DFT results

Compound & Method & Logarithmic average phonon frequency ω$_{log}$ [meV] & α²F(ω)/ω-weighted RMS phonon energy [meV] & Eliashberg function moment 2∫ω α²F(ω) dω [meV²] & Phonon energy at which the cumulative electron-phonon coupling λ(ω) reaches half its total [meV] & High-energy cut-off of the phonon spectrum [meV] \\
\hline
alpha-aluminum & DFT (r2SCAN) & 27 & 31 & 360 & 30 & 43 \\